Calculated properties

DFT (r2SCAN) gives BaAuGa2Ge [I4mm] a ⟨ε_2^inter⟩ (800–2500 nm) of 27.

DFT (r2SCAN) gives Ta4MoC4 [I4/m] a ⟨ε_2^inter⟩ (800–2500 nm) of 40.

DFT (r2SCAN) predicts that Ag5AuZn2 [Pbam] has a ⟨ε_2^inter⟩ (800–2500 nm) of 29.

DFT (r2SCAN) gives TiTa2AlC2 [P63/mmc] a ⟨ε_2^inter⟩ (800–2500 nm) of 21.

DFT (r2SCAN) predicts that CaNiRuGe2 [I-4m2] has a ⟨ε_2^inter⟩ (800–2500 nm) of 24.

DFT (r2SCAN) predicts that Zr2Fe2Ga [P4/mbm] has a ⟨ε_2^inter⟩ (800–2500 nm) of 44.

r2SCAN+rVV10 predicts that Ba2Sc2Sb2As [I4/mmm] has a ⟨ε_2^inter⟩ (800–2500 nm) of 8.0.

DFT (r2SCAN) gives LaNi2 [C2/m] a ⟨ε_2^inter⟩ (800–2500 nm) of 38.

DFT (r2SCAN) predicts that LaPtAgSn2 [P4/nmm] has a ⟨ε_2^inter⟩ (800–2500 nm) of 20.

DFT (r2SCAN) gives Zr6CO [R32] a ⟨ε_2^inter⟩ (800–2500 nm) of 37.

DFT (r2SCAN) gives ThTiSi3 [P63/mmc] a ⟨ε_2^inter⟩ (800–2500 nm) of 26.

DFT (r2SCAN) gives BaAg2Al5 [Immm] a ⟨ε_2^inter⟩ (800–2500 nm) of 26.

DFT (r2SCAN) gives Sc2RuGe2 [C2/m] a ⟨ε_2^inter⟩ (800–2500 nm) of 29.

DFT (r2SCAN) gives Rh2HfGe [I4/mmm] a ⟨ε_2^inter⟩ (800–2500 nm) of 22.

DFT (r2SCAN) predicts that ScMgCu4Zn2 [P4/mmm] has a ⟨ε_2^inter⟩ (800–2500 nm) of 39.

DFT (r2SCAN) predicts that EuPd2Cu3 [P6/mmm] has a ⟨ε_2^inter⟩ (800–2500 nm) of 37.